Computed values

Within rev-vdW-DF2//r²SCAN+rVV10, the reaction [C6H6N]* + Cu(dmap)2 → dmap* + [C6H6N]Cu(dmap) (Cu(dmap)2 = bis(1-dimethylamino-2-propoxo)copper) at a full inhibitor layer of aniline (bound by aniline → C6H6N* + ½ H2; 4.5 per nm²) on TiN(100) (clean surface) (1.78 nm² cell) (remark: not checked against measurements; from a constrained structure, not a true saddle; its electronic state is in doubt) is found to have an E_TS relative to the separated reactants of 4.94 eV and an energy barrier with respect to the adsorbed state of 5.60 eV.

The reaction Ge-H* + MoOCl4 → Ge-Cl* + MoHOCl3 on Si0.5Ge0.5(100)-(2×1), with one H on each dimer atom (1.22 nm² cell) was studied in optB88-vdW//r²SCAN+rVV10 (remark: r2SCAN+rVV10 missed its lab check on barriers; an electron probably moves on adsorption; one random arrangement of the alloy), where its energy barrier with respect to the adsorbed state equals 0.80 eV.

The reaction O-H* + Cu(hfac)2 → O-Cu(hfac)* + Hhfac (Cu(hfac)2 = bis(hexafluoroacetylacetonato)copper) at a full inhibitor layer of (dimethylamino)trimethylsilane (bound by SiMe3(NMe2) + H* → SiC3H9* + C2H7N; 0.7 per nm²) on methylated amorphous SiO2 (a model of SiOCH), with 2.8 Si-CH3 and 1.4 OH per nm² (1.45 nm² cell, gas at 10 Pa) was studied in transition-state theory on ωB97M-V//r²SCAN+rVV10 (remark: not checked against measurements; no saddle was found; one patch of a glass that a learned potential made; the products lie above the transition state; the slab may have a lower form; with estimated vibrations), where its lg of the reactive collision probability at the surface at 250 °C equals -11.1.

Within rev-vdW-DF2//r²SCAN+rVV10, tetrakis(dimethylamido)hafnium adsorbed on a full inhibitor layer of butyltrihydroxysilane (bound by Si(nBu)(OH)3 → SiC4H11O3* + ½ H2; 5.1 per nm²), less one molecule per cell, on clean (0001) facet of Ru (1.57 nm² cell) (remark: not checked against measurements; the reference layer relaxed to a lower form) is found to have a molecular adsorption energy (negative if bound) of -0.53 eV.

Within r²SCAN+rVV10, HfCl4 adsorbed on a full inhibitor layer of ethanol (bound by EtOH → C2H5O* + ½ H2; 7.8 per nm²), less one molecule per cell, on bare cubic-phase TaN(100) with a distortion (1.54 nm² cell) (remark: its electronic state is in doubt; the adsorbed precursor has a lower state, perhaps behind a barrier; the ideal slab's distortion is peculiar to this cell) is found to have a nearest-neighbor distance from the molecule's Hf to inhibitor H of 3.35 Å, a Δz of the precursor's Hf from the undisturbed layer's top heavy atom, positive above it of 3.3 Å and a net Bader charge on the adsorbed molecule of -0.01 e.

Within optB88-vdW//r²SCAN+rVV10, H2O adsorbed on a full inhibitor layer of acetic acid (bound by AcOH → C2H3O2* + ½ H2; 7.2 per nm²) on clean (111) facet of Pt (1.67 nm² cell) (remark: r2SCAN+rVV10 missed its lab check on layers' densities and losses; includes a rearrangement of the surface) is found to have a molecular adsorption energy (negative if bound) of -0.57 eV.

Within transition-state theory on r²SCAN+rVV10, the reaction C6H4N3* + H* → benzotriazole at a full inhibitor layer of benzotriazole (bound by benzotriazole + OH* → C6H4N3* + H2O; 4.2 per nm²) on amorphous HfO2 with 6.7 OH/nm² (1.19 nm² cell) (remark: this method missed its lab check on layers' densities and losses; one patch of a glass that a learned potential made; the loss may only thin the layer) is found to have a log10 of the net rate per site in s⁻¹ at 150 °C, ignoring competing reactions of 3.8, a log10 of the net rate per site in s⁻¹ at 250 °C, ignoring competing reactions of 6.3, a log10 of the net rate per site in s⁻¹ at 350 °C, ignoring competing reactions of 8.0 and a log10 of the net rate per site in s⁻¹ at 450 °C, ignoring competing reactions of 9.1.

H2 adsorbed on Cu2O(100) bearing 5.6 bridging OH per nm², as a model of copper's native oxide, with the product of MoF6 reacting at O-H* to give O-MoF5* and HF (1.43 nm² cell) was studied in transition-state theory on rev-vdW-DF2//r²SCAN+rVV10 (remark: not checked against measurements; the precursor's own reaction is doubtful), where its log10 of the rate coefficient for molecular desorption in s⁻¹ at 250 °C equals 13.0, its log10 of the rate coefficient for molecular desorption in s⁻¹ at 350 °C equals 12.9 and its log10 of the rate coefficient for molecular desorption in s⁻¹ at 450 °C equals 12.8.

Within r²SCAN+rVV10, H2O adsorbed on a full inhibitor layer of ethanol (bound by EtOH + OH* → C2H5O* + H2O; 5.7 per nm²) on OH-terminated wz-CoO(0001), 5.7 bridge-bonded OH per nm², a model for cobalt's native oxide (1.40 nm² cell) (remark: includes a rearrangement of the surface; the reference surface relaxed to a lower form) is found to have a μ_cell(after adsorption) − μ_cell(before adsorption), positive for the positive end outward of -0.18 e Å, a zero-point energy (ZPE) contribution to the adsorption energy of 0.13 eV and a molar entropy of adsorption (harmonic) at 250 °C and 1 bar of -172 J/(mol K).

Within transition-state theory on r²SCAN+rVV10, the reaction Ru(PhEt)* + H2 → Ru(H2)* + PhEt (with the co-reactant's H-H bond parted) on AlN(0001), with NH2 on three in four of the top Al atoms and NH3 on the rest, carrying the product of Ru(PhEt)(Et-chd) → Ru(PhEt)* + Et-chd (1.00 nm² cell, gas at 10 Pa) (remark: not checked against measurements; a higher saddle may lie on the way; a lower path may exist; includes a rearrangement of the surface; the polar slab has an unscreened field; the precursor's own reaction is doubtful) is found to have a log10 of the net rate per site in s⁻¹ at 150 °C, ignoring competing reactions of -6.9, a log10 of the net rate per site in s⁻¹ at 250 °C, ignoring competing reactions of -4.8, a log10 of the net rate per site in s⁻¹ at 350 °C, ignoring competing reactions of -3.3 and a log10 of the net rate per site in s⁻¹ at 450 °C, ignoring competing reactions of -2.3.

The reaction MoCl5 → MoCl4* + Cl* at a full inhibitor layer of trimethoxy(phenyl)silane (bound by SiPh(OMe)3 + H* → SiC8H11O2* + CH4O; 1.8 per nm²) on amorphous Al2O3 with 7.2 OH/nm² (1.11 nm² cell, gas at 10 Pa) was studied in transition-state theory on rev-vdW-DF2//r²SCAN+rVV10 (remark: not checked against measurements; from a constrained structure, not a true saddle; in the adsorbed product the ligand only bridges to the surface; no saddle was found; one patch of a glass that a learned potential made; the product can fall back, so it assumes a further step that takes 1 s; the slab has a lower form; with estimated vibrations), where its log10 of the net rate per site in s⁻¹ at 250 °C, ignoring competing reactions equals -7.1, its log10 of the net rate per site in s⁻¹ at 400 °C, ignoring competing reactions equals -8.6 and its log10 of the net rate per site in s⁻¹ at 550 °C, ignoring competing reactions equals -9.5.

The reaction HfCl4 → HfCl3* + Cl* at a full inhibitor layer of butylamine (bound by BuNH2 → C4H10N* + ½ H2; 6.1 per nm²) on clean (111) facet of Cu (1.48 nm² cell) was studied in optB88-vdW//r²SCAN+rVV10 (remark: not checked against measurements; an inhibitor lifts off the surface, over an unknown barrier; from a constrained structure, not a true saddle; includes a rearrangement of the surface; the inhibitors move aside, over an unknown barrier; the top may be a constrained point on the way into the layer), where its E_TS relative to the separated reactants equals 0.53 eV and its shift of the transition-state energy by the inhibitor, inhibited less uninhibited surface, each at its best site equals 1.23 eV.

Within transition-state theory on optB88-vdW//r²SCAN+rVV10, dicarbonyl(methylcyclopentadienyl)(nitrosyl)molybdenum adsorbed on a full inhibitor layer of butanethiol (bound by BuSH → C4H9S* + ½ H2; 6.1 per nm²) on clean (110) facet of W (1.48 nm² cell, gas at 10 Pa) (remark: not checked against measurements; with estimated vibrations) is found to have a log10 of the equilibrium fractional coverage by the intact molecule at 250 °C, ignoring reactions of -9.3.

The reaction O-H* + HfCp2Cl2 → O-Hf(C5H5)2Cl* + HCl (HfCp2Cl2 = dichlorobis(cyclopentadienyl)hafnium) on amorphous RuO2 film on Ru(0001) bearing 3.8 OH/nm² (model of the native oxide on Ru) (1.57 nm² cell) was studied in r²SCAN+rVV10 (remark: one patch of a glass that a learned potential made), where its length of the new Hf-O bond in the product equals 1.92 Å.

Within transition-state theory on optB88-vdW//r²SCAN+rVV10, tricarbonyl(trimethylenemethane)ruthenium adsorbed on a full inhibitor layer of trimethoxy(propyl)silane (bound by Si(nPr)(OMe)3 → SiC6H15O3* + ½ H2; 1.4 per nm²) on clean (0001) facet of Co (1.47 nm² cell) (remark: not checked against measurements; it binds more strongly between the inhibitors; with estimated vibrations) is found to have a log10 of the rate coefficient for molecular desorption in s⁻¹ at 150 °C of 10.8, a log10 of the rate coefficient for molecular desorption in s⁻¹ at 250 °C of 12.2 and a log10 of the rate coefficient for molecular desorption in s⁻¹ at 350 °C of 13.0.

Within r²SCAN+rVV10, H2 adsorbed on Si(100)-(2×1), with one H on each dimer atom, carrying the product of MoOCl4 → MoOCl3* + Cl* (opening one of the surface's Si-Si bonds) (1.18 nm² cell) (remark: the precursor's own reaction is doubtful) is found to have a μ_cell(after adsorption) − μ_cell(before adsorption), positive for the positive end outward of 0.00 e Å, a zero-point energy (ZPE) contribution to the adsorption energy of 0.04 eV and a molar entropy of adsorption (harmonic) at 250 °C and 1 bar of -70 J/(mol K).

The reaction Ru(dmpd)* + H2 → RuH(dmpd)* + H* (with that H on an atom that held the fragment) on amorphous WO3 with 4.1 OH per nm² (a model of tungsten's native oxide), carrying the product of O-H* + Ru(dmpd)2 → O-Ru(dmpd)* + Hdmpd (1.46 nm² cell, gas at 10 Pa) was studied in transition-state theory on r²SCAN+rVV10 (remark: not checked against measurements; an unconfirmed saddle; one patch of a glass that a learned potential made; the path was followed in a higher electronic state; the precursor's own reaction is doubtful; the product can fall back, so it assumes a further step that takes 1 s; with estimated vibrations), where its log10 of the net rate per site in s⁻¹ at 150 °C, ignoring competing reactions equals -17.2, its log10 of the net rate per site in s⁻¹ at 250 °C, ignoring competing reactions equals -15.9, its log10 of the net rate per site in s⁻¹ at 350 °C, ignoring competing reactions equals -15.1 and its log10 of the net rate per site in s⁻¹ at 450 °C, ignoring competing reactions equals -14.4.

Within transition-state theory on rev-vdW-DF2//r²SCAN+rVV10, the reaction MoO2Cl2 → MoO2Cl2* (between the inhibitors) at a full inhibitor layer of hexanethiol (bound by HexSH → C6H13S* + ½ H2; 5.9 per nm²) on bare Mo(110) (1.54 nm² cell, gas at 10 Pa) (remark: not checked against measurements; from a constrained structure, not a true saddle; other bonds change too; the inhibitors move aside, over an unknown barrier; the top may be a constrained point on the way into the layer; with estimated vibrations) is found to have a log10 of the net rate per site in s⁻¹ at 250 °C, ignoring competing reactions of -17.4, a log10 of the net rate per site in s⁻¹ at 400 °C, ignoring competing reactions of -13.6 and a log10 of the net rate per site in s⁻¹ at 550 °C, ignoring competing reactions of -11.2.

The initial uptake of (cyclopentadienyl)tris(dimethylamido)hafnium with no inhibitor on surface pair a-Si3N4 (NH2 at 4.3 nm⁻², NH at 4.3 nm⁻²) versus a-SiO2 (OH at 4.1 nm⁻²) (precursor at 10 Pa) was studied in transition-state theory on rev-vdW-DF2//r²SCAN+rVV10 (no better than guessing on published processes) (remark: this method missed its lab check on sticking probabilities; first steps on ideal surfaces, not a film's selectivity; one patch of a glass that a learned potential made; the slab has a lower form; this approach missed its lab check on selectivity; uptake on Si3N4 may be too low), where its log10 of the relative uptake rate, Si3N4 vs. SiO2, at 150 °C equals -4.7, its log10 of the relative uptake rate, Si3N4 vs. SiO2, at 250 °C equals -5.4 and its log10 of the relative uptake rate, Si3N4 vs. SiO2, at 350 °C equals -5.8.

Within optB88-vdW//r²SCAN+rVV10, the reaction N-H* + SiHCl3 → N-SiHCl2* + HCl on a-Si3N4 surface bearing 4.3 NH2 groups and 4.3 NH groups per nm² (1.16 nm² cell) (remark: r2SCAN+rVV10 missed its lab check on barriers; a lower path may exist; an adduct forms first, over the path's highest saddle; its edge-sharing tetrahedra may be unusually reactive; one patch of a glass that a learned potential made; the slab has a lower form) is found to have a transition-state energy (relative to the separated reactants, after an earlier step) of -0.42 eV and a transition-state energy of an earlier step on adsorption (relative to the separated reactants) of -0.31 eV.

The initial uptake of MoO2Cl2 with no inhibitor on bare Mo(110) versus hydroxylated hexagonal La2O3(0001), with 10.0 OH per nm² (precursor at 10 Pa) was studied in transition-state theory on rev-vdW-DF2//r²SCAN+rVV10 (no better than guessing on published processes) (remark: this method missed its lab check on sticking probabilities; first steps on ideal surfaces, not a film's selectivity; the slab has a lower form; this approach missed its lab check on selectivity; uptake on La2O3 may be too high; uptake on Mo(110) may be too high), where its log10[uptake rate on Mo(110) / uptake rate on La2O3] at 250 °C equals 0.0 and its log10[uptake rate on Mo(110) / uptake rate on La2O3] at 400 °C equals 0.0.

The reaction Mo(PhEt)2 → C16H19Mo* + H* (by C-H scission; Mo(PhEt)2 = bis(ethylbenzene)molybdenum) on clean (001) surface of C54-type TiSi2 (1.57 nm² cell) was studied in RPBE//r²SCAN+rVV10 (remark: r2SCAN+rVV10 missed its lab check on barriers; a higher saddle may lie on the way; crowded by its periodic images; the adsorbed molecule has a nearly broken bond; the slab has a lower form), where its energy barrier with respect to the adsorbed state equals -0.40 eV.

Tricarbonyl(trimethylenemethane)ruthenium adsorbed on a full inhibitor layer of (dimethylamino)trimethylsilane (bound by SiMe3(NMe2) + H* → SiC3H9* + C2H7N; 2.3 per nm²), less one molecule per cell, on hydroxylated rutile SnO2(110) surface, terminal OH density 4.7 nm⁻² and bridging OH density 4.7 nm⁻² (1.29 nm² cell) was studied in transition-state theory on rev-vdW-DF2//r²SCAN+rVV10 (remark: not checked against measurements; sensitive to the slab's thickness; with estimated vibrations), where its Arrhenius activation energy E_a,des for desorption of the intact molecule, T = 250 °C equals 0.48 eV, its log10 of the rate coefficient for molecular desorption in s⁻¹ at 150 °C equals 11.8 and its log10 of the rate coefficient for molecular desorption in s⁻¹ at 250 °C equals 13.0.